Calculated properties

Negative charge carriers (e⁻) in Sc₂Ba₂O₅ (space group P4/mmm, tetragonal) was studied in HSE06 with spin–orbit coupling, where its thermopower S with 1e+18 carriers/cm³ at 900 K equals -599 uV/K, its thermopower S with 1e+19 carriers/cm³ at 900 K equals -402 uV/K, its thermopower S with 1e+20 carriers/cm³ at 900 K equals -212 uV/K and its thermopower S with 1e+21 carriers/cm³ at 900 K equals -66 uV/K.
Within DFT (r2SCAN), TiFeTe (space group F-43m, cubic) (calculated at 600 K) is found to have a cubic anharmonic force as a percentage of the harmonic force at classical thermal displacements of 18, a percent 4-phonon contribution to τ⁻¹ of heat-carrying phonons of 6 and a percentage contribution of tunneling to thermal conductivity of 1.
Negative charge carriers (e⁻) in strontium dioxide (space group C2/c, monoclinic) was studied in r²SCAN with spin–orbit coupling, where its thermopower S with 1e+18 carriers/cm³ at room temperature equals -571 uV/K, its thermopower S with 1e+19 carriers/cm³ at room temperature equals -376 uV/K, its thermopower S with 1e+20 carriers/cm³ at room temperature equals -204 uV/K and its thermopower S with 1e+21 carriers/cm³ at room temperature equals -129 uV/K.
Sr₃B₆O₁₁F₂ (space group P2₁, monoclinic) was studied in DFT (r2SCAN), where its strongest IR peak position equals 932 cm^-1, its absolute infrared intensity of the most intense band equals 1879 km/mol, its total integrated IR intensity equals 17090 km/mol and its ω_LO,max equals 1446 cm^-1.
Within DFT (r2SCAN), magnesium metaphosphate (space group C2/c, monoclinic) is found to have an ω_LO,max of 1380 cm^-1.
Within r²SCAN with spin–orbit coupling, sodium cuprate(III) (space group C2/m, monoclinic) (remark: The undoped crystal's own electrons and holes change the coefficient by 10 μV/K or more up to 10¹⁸ per cm³ at 600 K and up to 10¹⁹ at 900 K, and the second set's often at heavier doping and lower temperature too. Those values, of which some even have their sign reversed, hang on the gap, and on giving electrons and holes the same relaxation time. r2SCAN usually makes a gap too narrow. HSE06 gives these bands a gap of 2.52 eV) is found to have an intrinsic thermopower along the most conductive direction at 600 K of -352 uV/K, an intrinsic thermopower along the most conductive direction at 900 K of -231 uV/K, a thermopower S at 600 K (undoped, direction of second-highest electrical conductivity) of -804 uV/K, a thermopower S at 900 K (undoped, direction of second-highest electrical conductivity) of -588 uV/K, a zero-doping Seebeck coefficient at 600 K in the third most conductive principal direction of 357 uV/K and a zero-doping Seebeck coefficient at 900 K in the third most conductive principal direction of 316 uV/K.
WZn₂MgO₆ (space group R3, rhombohedral) was studied in DFT (r2SCAN), where its Froehlich coupling parameter of the electron polaron equals 3.34, its conduction-band polaron binding energy equals 240 meV, its electron effective mass including polaronic renormalisation equals 3.7 m_e and its average LO phonon energy equals 69 meV.
YLaO₂Te (space group I4mm, tetragonal) was studied in DFT (r2SCAN), where its root-mean-square displacement of tellurium along the c axis at 298 K equals 0.097 angstrom and its rms vibrational amplitude of tellurium in a direction perpendicular to c at 298 K equals 0.111 angstrom.